First-principles data

vapor-phase conversion of AlH(C2H5)2 and BH3 into AlH2(C2H5) and BH2CH2CH3 by exchange of ligands by collision theory for hard spheres 5 Å across (remark: not checked against measurements; no saddle was found, and the real rate may be far lower; the pair may be trapped as a complex) => log10 of an upper bound on the rate constant in cm³ molecule⁻¹ s⁻¹ (100 °C, high-pressure limit) -9.2, log10 of an upper bound on the rate constant in cm³ molecule⁻¹ s⁻¹ (200 °C, high-pressure limit) -9.1, log10 of an upper bound on the rate constant in cm³ molecule⁻¹ s⁻¹ (300 °C, high-pressure limit) -9.1, log10 of an upper bound on the rate constant in cm³ molecule⁻¹ s⁻¹ (400 °C, high-pressure limit) -9.1
the gas-phase protolysis ReCl5 + HCOOH → Re(HCOO)Cl4 + HCl by collision-limit rate theory on CCSD(T)//ωB97X-D3(BJ) (remark: the same calculation in ωB97M-V missed its lab check on rates; no saddle was found, and the real rate may be far lower; strong spin-orbit coupling is left out) => log10 of an upper bound on the rate constant in cm³ molecule⁻¹ s⁻¹ (100 °C, high-pressure limit) -9.6, log10 of an upper bound on the rate constant in cm³ molecule⁻¹ s⁻¹ (200 °C, high-pressure limit) -9.7, log10 of an upper bound on the rate constant in cm³ molecule⁻¹ s⁻¹ (300 °C, high-pressure limit) -9.8, log10 of an upper bound on the rate constant in cm³ molecule⁻¹ s⁻¹ (400 °C, high-pressure limit) -9.8
gas-phase formation of ZrH2F2 and HF from ZrHF3 and H2 by protonolysis by collision-limit rate theory on PBE0-D3(BJ)//ωB97X-D3(BJ) (remark: the same calculation in ωB97M-V missed its lab check on rates; no saddle was found, and the real rate may be far lower) => log10 of an upper bound on the rate constant in cm³ molecule⁻¹ s⁻¹ (100 °C, high-pressure limit) -38.3, log10 of an upper bound on the rate constant in cm³ molecule⁻¹ s⁻¹ (200 °C, high-pressure limit) -31.9, log10 of an upper bound on the rate constant in cm³ molecule⁻¹ s⁻¹ (300 °C, high-pressure limit) -27.7, log10 of an upper bound on the rate constant in cm³ molecule⁻¹ s⁻¹ (400 °C, high-pressure limit) -24.7
the gas-phase protolysis GaF3 + CH3CH2OH → Ga(CH3CH2O)F2 + HF by collision-limit rate theory on PBE0-D3(BJ)//ωB97X-D3(BJ) (remark: the same calculation in ωB97M-V missed its lab check on rates; no saddle was found, and the real rate may be far lower; the pair may be trapped as a complex) => log10 of an upper bound on the rate constant in cm³ molecule⁻¹ s⁻¹ (100 °C, high-pressure limit) -11.8, log10 of an upper bound on the rate constant in cm³ molecule⁻¹ s⁻¹ (200 °C, high-pressure limit) -11.4, log10 of an upper bound on the rate constant in cm³ molecule⁻¹ s⁻¹ (300 °C, high-pressure limit) -11.2, log10 of an upper bound on the rate constant in cm³ molecule⁻¹ s⁻¹ (400 °C, high-pressure limit) -11.0
protonolysis channel of the gas-phase InCl3 + (CH3)2NNH2 reaction leading to In(CH3N(CH3)NH)Cl2 + HCl by collision-limit rate theory on ωB97M-V//ωB97X-D3(BJ) (remark: this method missed its lab check on rates; no saddle was found, and the real rate may be far lower; the pair may be trapped as a complex) => log10 of an upper bound on the rate constant in cm³ molecule⁻¹ s⁻¹ (100 °C, high-pressure limit) -21.8, log10 of an upper bound on the rate constant in cm³ molecule⁻¹ s⁻¹ (200 °C, high-pressure limit) -19.3, log10 of an upper bound on the rate constant in cm³ molecule⁻¹ s⁻¹ (300 °C, high-pressure limit) -17.8, log10 of an upper bound on the rate constant in cm³ molecule⁻¹ s⁻¹ (400 °C, high-pressure limit) -16.6
vapor-phase conversion of TiH2Br2 and SiH4 into TiH3Br and SiH3Br by exchange of ligands by collision-limit rate theory on ωB97M-V//ωB97X-D3(BJ) (remark: not checked against measurements; no saddle was found, and the real rate may be far lower; the pair may lose H2 instead) => log10 of an upper bound on the rate constant in cm³ molecule⁻¹ s⁻¹ (100 °C, high-pressure limit) -25.3, log10 of an upper bound on the rate constant in cm³ molecule⁻¹ s⁻¹ (200 °C, high-pressure limit) -21.7, log10 of an upper bound on the rate constant in cm³ molecule⁻¹ s⁻¹ (300 °C, high-pressure limit) -19.4, log10 of an upper bound on the rate constant in cm³ molecule⁻¹ s⁻¹ (400 °C, high-pressure limit) -17.8
the gas-phase protolysis Ni(OH)Cl + H2O → Ni(OH)2 + HCl by collision-limit rate theory on PW6B95-D3(BJ)//ωB97X-D3(BJ) (remark: the same calculation in ωB97M-V missed its lab check on rates; no saddle was found, and the real rate may be far lower) => log10 of an upper bound on the rate constant in cm³ molecule⁻¹ s⁻¹ (100 °C, high-pressure limit) -20.5, log10 of an upper bound on the rate constant in cm³ molecule⁻¹ s⁻¹ (200 °C, high-pressure limit) -18.2, log10 of an upper bound on the rate constant in cm³ molecule⁻¹ s⁻¹ (300 °C, high-pressure limit) -16.7, log10 of an upper bound on the rate constant in cm³ molecule⁻¹ s⁻¹ (400 °C, high-pressure limit) -15.6
gas-phase reaction of Ir(C2H4)(acac) with SiH2Cl2 to give IrH(SiHCl2)(C2H4)(acac), acac: acetylacetonate by collision theory for hard spheres 5 Å across (remark: not checked against measurements; no saddle was found, and the real rate may be far lower; may be far slower at low pressure) => log10 of an upper bound on the rate constant in cm³ molecule⁻¹ s⁻¹ (100 °C, high-pressure limit) -9.6, log10 of an upper bound on the rate constant in cm³ molecule⁻¹ s⁻¹ (200 °C, high-pressure limit) -9.5, log10 of an upper bound on the rate constant in cm³ molecule⁻¹ s⁻¹ (300 °C, high-pressure limit) -9.5, log10 of an upper bound on the rate constant in cm³ molecule⁻¹ s⁻¹ (400 °C, high-pressure limit) -9.5
gas-phase formation of HfH2F2 and HF from HfHF3 and H2 by protonolysis by collision-limit rate theory on ωB97M-V//ωB97X-D3(BJ) (remark: this method missed its lab check on rates; no saddle was found, and the real rate may be far lower) => log10 of an upper bound on the rate constant in cm³ molecule⁻¹ s⁻¹ (100 °C, high-pressure limit) -38.5, log10 of an upper bound on the rate constant in cm³ molecule⁻¹ s⁻¹ (200 °C, high-pressure limit) -32.0, log10 of an upper bound on the rate constant in cm³ molecule⁻¹ s⁻¹ (300 °C, high-pressure limit) -27.8, log10 of an upper bound on the rate constant in cm³ molecule⁻¹ s⁻¹ (400 °C, high-pressure limit) -24.9
gas-phase ligand exchange Ti(N(CH3)2)4 + AlI3 → Ti(N(CH3)2)3I + Al(N(CH3)2)I2 by collision theory for hard spheres 5 Å across (remark: not checked against measurements; no saddle was found, and the real rate may be far lower; the pair may be trapped as a complex) => log10 of an upper bound on the rate constant in cm³ molecule⁻¹ s⁻¹ (100 °C, high-pressure limit) -9.7, log10 of an upper bound on the rate constant in cm³ molecule⁻¹ s⁻¹ (200 °C, high-pressure limit) -9.7, log10 of an upper bound on the rate constant in cm³ molecule⁻¹ s⁻¹ (300 °C, high-pressure limit) -9.6, log10 of an upper bound on the rate constant in cm³ molecule⁻¹ s⁻¹ (400 °C, high-pressure limit) -9.6
gas-phase oxidative addition MoCp(CO)(NO) + HBr → MoHCpBr(CO)(NO) by collision theory for hard spheres 5 Å across (remark: not checked against measurements; no saddle was found, and the real rate may be far lower; may be far slower at low pressure) => log10 of an upper bound on the rate constant in cm³ molecule⁻¹ s⁻¹ (100 °C, high-pressure limit) -9.5, log10 of an upper bound on the rate constant in cm³ molecule⁻¹ s⁻¹ (200 °C, high-pressure limit) -9.5, log10 of an upper bound on the rate constant in cm³ molecule⁻¹ s⁻¹ (300 °C, high-pressure limit) -9.4, log10 of an upper bound on the rate constant in cm³ molecule⁻¹ s⁻¹ (400 °C, high-pressure limit) -9.4
gas-phase ligand exchange Sc(Me-amd)Cp2 + AlH3 → ScH(Me-amd)Cp + AlH2Cp, Me-amd: N,N'-dimethylacetamidinate by collision-limit rate theory on ωB97M-V//ωB97X-D3(BJ) (remark: not checked against measurements; no saddle was found, and the real rate may be far lower; the pair may be trapped as a complex) => log10 of an upper bound on the rate constant in cm³ molecule⁻¹ s⁻¹ (100 °C, high-pressure limit) -23.1, log10 of an upper bound on the rate constant in cm³ molecule⁻¹ s⁻¹ (200 °C, high-pressure limit) -19.7, log10 of an upper bound on the rate constant in cm³ molecule⁻¹ s⁻¹ (300 °C, high-pressure limit) -17.5, log10 of an upper bound on the rate constant in cm³ molecule⁻¹ s⁻¹ (400 °C, high-pressure limit) -16.0